First-principles data

[r2SCAN+rVV10] monoclinic Rb2TlTcI8 (P2/m, no. 10): average QTAIM charge of Rb = 0.82 e, average QTAIM charge of Tl = 0.71 e, average QTAIM charge of Tc = 0.98 e, average QTAIM charge of I = -0.42 e
[r2SCAN meta-GGA] Sc3GaAl2 (P4/mmm): worst-axis resistivity scaling figure of merit ρ0 × λ = 21.1 ×10⁻¹⁶ Ω m²
[r2SCAN meta-GGA] Mn3Ga (P4mm): unscreened free-electron (Drude) plasma energy = 2.98 eV, minimum unscreened plasma energy over polarizations = 2.53 eV, lowest plasmon frequency = 16.51 eV, −Re(ε)/Im(ε) at a wavelength of 633 nm = 0.07, solar absorptance of an opaque sample = 40 %, T_vis of a 10 nm film = 24 %
[r2SCAN+rVV10 shifted to the HSE06 gap] Na2LiPSe4 (I-4): n(E ⊥ c) at 589 nm = 2.38, index of refraction for c-polarized light (589 nm) = 2.29
[r2SCAN+rVV10] orthorhombic Cs2HgGaI3 (Immm, no. 71): Hg 5d contribution to N(EF) in states per eV per Hg atom = 0.002, Ga 4s contribution to N(EF) in states per eV per Ga atom = 0.029, Ga 4p contribution to N(EF) in states per eV per Ga atom = 0.040, I 5p contribution to N(EF) in states per eV per I atom = 0.004
[r2SCAN meta-GGA] triclinic CAS2 (CaAl2Si2O8) (P-1, no. 2): bulk modulus B = 93 GPa [expt.: CaAl2Si2O8 (anorthite, P-1): bulk modulus 84.2 GPa (298 K, adiabatic, Voigt-Reuss-Hill average)]
[r2SCAN meta-GGA] laffittite (AgHgAsS3): hydrostatic pressure coefficient of the energy gap = -32.7 meV/GPa, calculated hydrostatic deformation potential of the gap (dE_g/dlnV) = 1.14 eV, calculated slope of the minimum direct gap vs. ln(V/V0) = 1.72 eV, K = 34.9 GPa
[r2SCAN meta-GGA] trigonal ordered Ta0.75Nb0.25V2 (P3m1, no. 156): DOS at the Fermi level (SOC included) = 0.81 per eV per atom, binding energy per atom relative to free atoms (SOC included) = 5.62 eV/atom
[r2SCAN meta-GGA] rhombohedral Cs2RbNp3O12 (R-3m, no. 166): volume = 19.1 Å³/atom
[r2SCAN meta-GGA] tetragonal ZnGaAlS4 (I-4, no. 82): occupation n_3d per Zn atom = 10, Zn 3d-band center vs. VBM (occupied states) = -5.88 eV, occupation n_4s per Ga atom = 0.9, Ga 4s-band center vs. VBM (occupied states) = -7.37 eV, occupation n_4p per Ga atom = 1.7, occupation n_3p per Al atom = 1.6
[HSE06 hybrid DFT] monoclinic Tl2ZrW3O12 (C2, no. 5): calculated E_gap = 4.33 eV
[r2SCAN meta-GGA] tetragonal CaHf4Rh5 (P4/mmm, no. 123): NN Hf–Rh separation = 2.68 Å, NN Ca–Rh separation = 3.18 Å
[r2SCAN meta-GGA] orthorhombic AgPt3O6 (Cmmm, no. 65): elastic modulus c44 = 33.7 GPa, elastic modulus c55 = 53.6 GPa, elastic modulus c66 = 127 GPa
[r2SCAN+U] rhombohedral Cu3MgFe2O8 (R-3m, no. 166): site-projected magnetic moment of Cu = -0.84 μB, site-projected magnetic moment of Fe = 3.71 μB
[r2SCAN meta-GGA] tetragonal VZn2Ga (P4/mmm, no. 123): elastic modulus c11 = 203 GPa, elastic modulus c12 = 74.7 GPa, elastic modulus c13 = 61.2 GPa, elastic modulus c33 = 203 GPa, elastic modulus c44 = 91.0 GPa, elastic modulus c66 = 94.6 GPa
[r2SCAN meta-GGA] Zr2ON2 (P1): hole mass along an axis tilted 18° from [1−1−1] = 1.4 m_e, mh* (19° from c*) = 2.2 m_e, hole mass along an axis tilted 2° from [110] = 7.2 m_e